Q: What does r2SCAN ΔSCF on r2SCAN+rVV10 geometries give for a C atom (bonded to 2 H, and to 3 Mo of the surface) of intact adsorbed CH2 on Mo(110) (clean surface) (coverage 0.89 per nm²)?
A: The core-level C 1s binding energy (from the Fermi level, calibrated to one measured line) is 283.35 eV.

Task: estimate the r2SCAN+rVV10 result for Mg_3/WC(0001)-W (clean surface, W-terminated) (lowest form found, unreacted with the surface) (remark: this method missed its lab check; a much lower form may have been missed; the program warned about an electronic state; the heaped form may be barely stable, or a saddle).
Answer: binding energy per atom against isolated adatoms (positive if bound) 0.16 eV, energy to detach one atom as an isolated adatom 0.31 eV, energy per atom relative to the bulk metal -0.33 eV and binding energy per atom against free atoms (positive if bound) 2.14 eV

Task: estimate the r2SCAN with half a core hole result for an O atom (neighbours Zn at 1.93 Å (which has 4 O), Zn at 1.94 Å (3 O), Zn at 1.98 Å (4 O), In at 2.34 Å (6 O)) in non-crystalline InGaZnO$_4$ formed by cooling at 270 kelvin per picosecond (defect-free, quenched sample 6, 1 eV broadening, energy scale calibrated to ZnO's measured peak) (remark: such values missed their lab check; a learned potential made the glass).
Answer: peak energy of the O K-edge absorption (5th of 5 peaks) 546.8 eV

Q: What does PBEsol ΔSCF on r2SCAN+rVV10 geometries give for a C atom (in C4H10Al; bonded to 2 H, C and Al, and to Ga of the surface) of reacted AlEt3 (split into C4H10Al (on Ga and O) and C2H5 (on Ga)) on bare β-Ga2O3(010) (coverage 0.73 per nm²) (remark: its lab check passed, but had no case like this; the surface is metastable, as it has a lower form; other products may be lower)?
A: The core-level C 1s binding energy (from the vacuum level of the adsorbate-free surface, calibrated to one measured line) is 290.67 eV.